| Formula | Space group | System | Functional | Remark | E_form [eV/atom] | experiment |
|---|---|---|---|---|---|---|
| tetragonal Ta₂P | I4/mcm | - | GGA-PBEsol | - | -0.70 | - |
| rhombohedral Ir₄Sb₄SeS₃ | R3 | - | DFT-LDA | doubtful: it includes the strain energy of another functional's geometry | -0.56 | - |
| tetragonal HfZrZn₁₂In₂ | I4/mmm | - | HSE | - | -0.04 | - |
| FeSi-type cobalt monosilicide | - | - | r²SCAN | - | -0.51 | formation enthalpy -24 kcal/mol (FeSi type) |
| monoclinic Bi₄SeSTe₄ | C2/m | C2/m ordering, 67% unlike pairs | PET-MAD-S 1.6+D3(BJ) (machine-learned potential) | - | -0.33 | - |
| triclinic C₁₂H₄I₄O₂S₄ | P1̄ | - | r2SCAN+D4 | - | 0.03 | - |
| monoclinic Cu₃AgZn | C2/c | - | r²SCAN | - | 0.02 | - |
| tetragonal UAg₂Si₂ | P4/nmm | - | r²SCAN | - | -0.05 | - |
| hexagonal Nb₃Co₃GeSi₂ | P6̄ | - | GGA-PBEsol | - | -0.63 | - |
| hexagonal WTiS₄ | P6̄m2 | - | DFT-LDA | - | -1.17 | - |
| Sc2AuTl | P4/mmm | - | mBEEF | - | -0.73 | - |
| BaLaAl2O6 | P4/mmm | - | DFT-LDA | doubtful: it includes the strain energy of another functional's geometry | -3.39 | - |
| rhombohedral W₂MoRh | R3̄m | - | r²SCAN | - | 0.26 | - |
| rhombohedral Ga₅Al₃P₈ | R3m | - | r²SCAN | - | -0.60 | - |
| tetragonal Ni₈Li | I4/mmm | - | MACE-MPA-0 (machine-learned potential) | - | 0.01 | - |
| orthorhombic Pt₄Al₅Ge | Cmmm | - | LAK | doubtful: it includes the strain energy of another functional's geometry | -0.68 | - |
| cubic Cu₂CoSn | F4̄3m | - | SCAN | doubtful: it includes the strain energy of another functional's geometry | 0.16 | - |
| trigonal Mo₂Ta₂S₃Te₅ | P3m1 | - | DFT-LDA | doubtful: it includes the strain energy of another functional's geometry | -0.54 | - |
| hexagonal Ru₂B₃ | P6₃/mmc | - | WC | - | -0.35 | - |
| orthorhombic MnCo₃Pd | Imm2 | - | MACE-MPA-0 (machine-learned potential) | - | 0.09 | - |
| tetragonal Li₂TlNbO₄ | I4̄2m | - | MS-PBEl | - | -2.04 | - |
| tetragonal LaAuAg | I4mm | - | RPA@r2SCAN | doubtful: it includes the strain energy of another functional's geometry | -0.46 | - |
| monoclinic C₂H₁₂In₂N₂ | P2₁/c | - | HSE06+D3(BJ) | doubtful: it includes the strain energy of another functional's geometry | -0.02 | - |
| monoclinic RhCo₅ | C2/m | - | GGA-PBEsol | - | 0.06 | - |